DFT results

* 3-layer stack of H-MoTe2 in AbA BcB CaC stacking, stacking listed bottom to top, anions in uppercase: DFT (LDA) (remark: not checked against measurements) average electrostatic potential at the atoms of layer 2 relative to those of layer 1 (layers numbered from the bottom) -54.5 mV, average electrostatic potential at the atoms of layer 3 relative to those of layer 2 (layers numbered from the bottom) -79.8 mV
* 5-layer stack of WS2 in AbA CaC BcB AbA BaB stacking, stacking listed bottom to top, anions in uppercase: HSE06 on r2SCAN+rVV10 geometries (remark: not checked against measurements) average electrostatic potential at the atoms of layer 2 relative to those of layer 1 (layers numbered from the bottom) 54.8 mV, average electrostatic potential at the atoms of layer 3 relative to those of layer 2 (layers numbered from the bottom) 49.9 mV, average electrostatic potential at the atoms of layer 4 relative to those of layer 3 (layers numbered from the bottom) 49.0 mV, average electrostatic potential at the atoms of layer 5 relative to those of layer 4 (layers numbered from the bottom) -6.4 mV
* 3-layer stack of MoSi2N4 in AbBcBbA CaAbAaC AbBcBbA stacking, stacking listed bottom to top, anions in uppercase: HSE06 on r2SCAN+rVV10 geometries (remark: not checked against measurements) average electrostatic potential at the atoms of layer 2 relative to those of layer 1 (layers numbered from the bottom) -118.3 mV, average electrostatic potential at the atoms of layer 3 relative to those of layer 2 (layers numbered from the bottom) 118.3 mV
* a 4-layer stack of WSe2 in AbA BcB CaC AbA stacking, sites lettered from the bottom, anions in capitals: r2SCAN+rVV10 (remark: not checked against measurements) average electrostatic potential at the atoms of layer 2 relative to those of layer 1 (layers numbered from the bottom) -39.8 mV, sheet density of electrons donated by layer 1 to layer 2 above 1.33 ×10¹² cm⁻², average electrostatic potential at the atoms of layer 3 relative to those of layer 2 (layers numbered from the bottom) -48.2 mV, sheet density of electrons donated by layer 2 to layer 3 above 1.43 ×10¹² cm⁻², average electrostatic potential at the atoms of layer 4 relative to those of layer 3 (layers numbered from the bottom) -54.2 mV, sheet density of electrons donated by layer 3 to layer 4 above 1.47 ×10¹² cm⁻²